| Formula | Space group | Method | Result |
|---|---|---|---|
| Ca3Si4 | P63/m, hexagonal | r2SCAN meta-GGA | volume 22.3 Å3/atom |
| CaZn3S4 | P-421m, tetragonal | r2SCAN meta-GGA | magnetization M 0.00 μB/atom |
| Y2BiSe | P63/mmc, hexagonal | r2SCAN meta-GGA | incompressibility 68 GPa |
| Ti2V5Al | P4/mmm | DFT (PBEsol) | volumetric mass density 5.52 g/cm^3; energy relative to competing phases 142 meV per atom; DOS(EF) 1.21 per eV per atom |